Computed values

crystal & symmetry & case & theory & formation enthalpy [eV per atom] & measured \\
\hline
yttrium copper cadmium telluride (YCuCdTe3) & R3m & - & r2SCAN+rVV10 & -0.85 & - \\
copper rhodium selenide (CuRh2Se4) & Fd-3m & - & DFT-r2SCAN & -0.48 & - \\
scandium zirconium germanide (ScZrGe2) & Amm2 & - & DFT-r2SCAN & -0.88 & - \\
Ni-Ga compound Ni9Ga7 & Pm-3m & - & DFT-r2SCAN & -0.33 & - \\
ErScIr4Si4 & P4mm & - & DFT-PBE & -0.99 & - \\
Zr-Cd compound Zr3Cd & Pm-3m & - & DFT-r2SCAN & -0.08 & - \\
lithium uranium nitride (Li3UN3) & Pm-3m & - & DFT-PBE & -1.02 & - \\
KCmPd6 & Fm-3m & - & DFT-r2SCAN & -0.24 & - \\
lithium nickel silicide (Li7Ni4Si4) & P-43m & ISPIN = 1 & DFT-r2SCAN & -0.30 & - \\
tristrontium tungstate & P2_1/c & - & DFT-r2SCAN & -2.99 & - \\
Hf-Cu compound HfCu & P2_1/m & - & DFT-PBE & -0.12 & - \\
potassium lithium iron sulfide (KLiFeS2) & Cm & - & DFT-r2SCAN & -1.17 & - \\
tungsten oxide (W3O8) & Cmmm & - & DFT-r2SCAN & -2.23 & W3O8 (phase not stated): formation enthalpy = -2270 kJ/mol \\
LaNiRuSi2 & I-4m2 & - & DFT-r2SCAN & -0.82 & - \\
calcium lutetium phosphide (Ca2Lu3P4) & R-3m & - & r2SCAN+rVV10 & -1.52 & - \\
RbTiO2F & P4/mmm & - & r2SCAN+rVV10 & -3.06 & - \\